{"compound": "orthorhombic Al2ZnY2", "space_group": "No. 71", "method": "DFT-r2SCAN", "imaginary part of the dielectric constant due to interband transitions at 3 eV": 12, "imaginary part of the dielectric constant due to interband transitions at 5 eV": 8.0}
{"compound": "tetragonal Zn4PdBa2Ge3", "space_group": "No. 115", "method": "DFT-r2SCAN", "imaginary part of the dielectric constant due to interband transitions at 0.5 eV": 35, "imaginary part of the dielectric constant due to interband transitions at 0.75 eV": 20, "imaginary part of the dielectric constant due to interband transitions at 1 eV": 20, "imaginary part of the dielectric constant due to interband transitions at 1.25 eV": 23, "imaginary part of the dielectric constant due to interband transitions at 1.5 eV": 16, "imaginary part of the dielectric constant due to interband transitions at 2 eV": 21}
{"compound": "tetragonal ordered Ti2Ga2.5Al0.5", "space_group": "No. 83", "method": "DFT-r2SCAN", "imaginary part of the dielectric constant due to interband transitions at 3 eV": 16, "imaginary part of the dielectric constant due to interband transitions at 5 eV": 15}
{"compound": "Ba2RhPtIn4", "space_group": "Amm2", "method": "DFT-r2SCAN", "imaginary part of the dielectric constant due to interband transitions at 3 eV": 11, "imaginary part of the dielectric constant due to interband transitions at 5 eV": 4.6}
{"compound": "orthorhombic Sc5As4S", "space_group": "No. 71", "method": "DFT-r2SCAN", "imaginary part of the dielectric constant due to interband transitions at 3 eV": 11, "imaginary part of the dielectric constant due to interband transitions at 5 eV": 8.4}
{"compound": "LuAuGe", "space_group": "P63mc", "method": "DFT-r2SCAN", "imaginary part of the dielectric constant due to interband transitions at 3 eV": 17, "imaginary part of the dielectric constant due to interband transitions at 5 eV": 9.4}
{"compound": "tetragonal PtPdCoV", "space_group": "No. 119", "method": "DFT-r2SCAN", "imaginary part of the dielectric constant due to interband transitions at 3 eV": 22, "imaginary part of the dielectric constant due to interband transitions at 5 eV": 6.7}
{"compound": "Ag2CuSiTe4", "space_group": "I-4", "method": "r2SCAN+rVV10", "imaginary part of the dielectric constant due to interband transitions at 3 eV": 5.7, "imaginary part of the dielectric constant due to interband transitions at 5 eV": 8.6}